Pt$_4$Bi$_7$Sb (platinum bismuth antimonide) in R3, No. 146, neutral Pt-on-Bi antisite defect (site 3 of 3), 24-atom cell / DFT-PBEsol / density of states within about 0.4 eV of the Fermi level: 0.428 states/eV per atom